First-principles data

| crystal | space group | theory | remark | result |
|---|---|---|---|---|
| Fe3Ni | P4/mmm | PET-OMat-S (machine-learned potential) | - | volume 11.6 Å³/atom |
| orthorhombic Fe2Ru | Fmmm, #69 | revTPSS | doubtful: it includes the strain energy of another functional's geometry | formation energy 0.20 eV/atom |